{"compound": "AlMo3", "space_group": "Pm-3n", "system": "Mo vacancy (V(Mo))", "method": "r2SCAN + transition-state theory with r2SCAN vibrations", "remark": "this method missed its lab check on diffusion in compounds", "log10 of the defect's own diffusion coefficient in cm²/s at 300 °C": -15.8}
{"compound": "V_Cu at the fcc Cu(311) surface", "system": "ideal, unreconstructed surface", "method": "r2SCAN + transition-state theory with r2SCAN vibrations", "remark": "this method missed its lab check on pure metals' adatoms", "log10 of the defect's own diffusion coefficient in cm²/s at 300 °C (across [0-11])": -8.5, "log10 of the surface mass-transport diffusivity δD in cm³/s at 100 °C (across [0-11])": -24.7, "log10 of the surface mass-transport diffusivity δD in cm³/s at 300 °C (across [0-11])": -19.0, "log10 of the surface mass-transport diffusivity δD in cm³/s at 400 °C (across [0-11])": -17.4}
{"compound": "YAl3", "space_group": "P6_3/mmc", "system": "Y vacancy (V(Y))", "method": "RPBE + transition-state theory with r2SCAN vibrations", "remark": "the same calculation in r2SCAN missed its lab check on diffusion in compounds; a lower path may exist; an unusually large prefactor, for which the harmonic approximation is untested", "log10 of the defect's own diffusion coefficient in cm²/s at 300 °C (in the basal plane)": -27.0}
{"compound": "Si atom adsorbed on the Si-terminated C49-ZrSi2(021) surface", "system": "ideal, unreconstructed surface", "method": "r2SCAN + transition-state theory with r2SCAN vibrations", "remark": "this method missed its lab check on pure metals' adatoms; a lower path may exist; another, rearranged cut of this plane is lower; this ideal face wouldn't be stable in equilibrium", "log10 of the defect's own diffusion coefficient in cm²/s at 300 °C (across [100])": -13.5}